Computed values

Crystal	Symmetry	Functional	Result
BaSr2Y6O12	P-6	DFT (r2SCAN)	largest longitudinal component of the piezoelectric stress tensor in any direction 0.22 C m⁻²; maximum d33 over all directions 1.9 pC/N; maximum shear piezoelectric coefficient d 3.8 pC/N; magnitude of the hydrostatic piezoelectric strain constant 0.0 pC/N; maximum longitudinal piezoelectric voltage coefficient g33* 9.0 mV m/N; maximum thickness-mode electromechanical coupling coefficient k_t² 0.1 %
half-Heusler HfCoSb	-	DFT (r2SCAN)	largest longitudinal component of the piezoelectric stress tensor in any direction 0.37 C m⁻²; maximum d33 over all directions 2.3 pC/N; maximum shear piezoelectric coefficient d 4.0 pC/N; magnitude of the hydrostatic piezoelectric strain constant 0.0 pC/N; maximum longitudinal piezoelectric voltage coefficient g33* 10.7 mV m/N; maximum thickness-mode electromechanical coupling coefficient k_t² 0.2 %
orthorhombic AgGaO2	Pna2_1	DFT (r2SCAN)	largest longitudinal component of the piezoelectric stress tensor in any direction 0.55 C m⁻²; magnitude of the hydrostatic piezoelectric strain constant 1.2 pC/N; maximum longitudinal piezoelectric voltage coefficient g33* 184 mV m/N; maximum thickness-mode electromechanical coupling coefficient k_t² 2.3 %; highest electromechanical coupling k² in the thickness-shear mode 9.8 %; highest e31,f under substrate clamping 0.89 C m⁻²
orthorhombic Bi2CuScS5	Cmc2_1	DFT (r2SCAN)	largest longitudinal component of the piezoelectric stress tensor in any direction 1.61 C m⁻²; maximum d33 over all directions 30.5 pC/N; maximum shear piezoelectric coefficient d 60.5 pC/N; magnitude of the hydrostatic piezoelectric strain constant 8.9 pC/N; maximum longitudinal piezoelectric voltage coefficient g33* 141 mV m/N; maximum thickness-mode electromechanical coupling coefficient k_t² 15.2 %
tetragonal MgInAlS4	I-4	DFT (r2SCAN)	largest longitudinal component of the piezoelectric stress tensor in any direction 0.31 C m⁻²; maximum d33 over all directions 5.4 pC/N; maximum shear piezoelectric coefficient d 11.4 pC/N; magnitude of the hydrostatic piezoelectric strain constant 0.0 pC/N; maximum longitudinal piezoelectric voltage coefficient g33* 79.3 mV m/N; maximum thickness-mode electromechanical coupling coefficient k_t² 1.8 %
tetragonal CuGa5S8	P-42m	DFT (r2SCAN)	largest longitudinal component of the piezoelectric stress tensor in any direction 0.11 C m⁻²; maximum d33 over all directions 1.4 pC/N; maximum shear piezoelectric coefficient d 3.0 pC/N; magnitude of the hydrostatic piezoelectric strain constant 0.0 pC/N; maximum longitudinal piezoelectric voltage coefficient g33* 16.2 mV m/N; maximum thickness-mode electromechanical coupling coefficient k_t² 0.1 %
tetragonal CuAuGa2Te4	I-4	r2SCAN+rVV10 and r2SCAN	largest longitudinal component of the piezoelectric stress tensor in any direction 0.09 C m⁻²; maximum d33 over all directions 1.5 pC/N; maximum shear piezoelectric coefficient d 3.8 pC/N; magnitude of the hydrostatic piezoelectric strain constant 0.0 pC/N; maximum longitudinal piezoelectric voltage coefficient g33* 10.8 mV m/N; maximum thickness-mode electromechanical coupling coefficient k_t² 0.1 %
tetragonal Zn3P2S8	P-4n2	DFT (r2SCAN)	largest longitudinal component of the piezoelectric stress tensor in any direction 0.00 C m⁻²; maximum d33 over all directions 0.0 pC/N; maximum shear piezoelectric coefficient d 0.1 pC/N; magnitude of the hydrostatic piezoelectric strain constant 0.0 pC/N; maximum longitudinal piezoelectric voltage coefficient g33* 0.5 mV m/N; maximum thickness-mode electromechanical coupling coefficient k_t² 0.0 %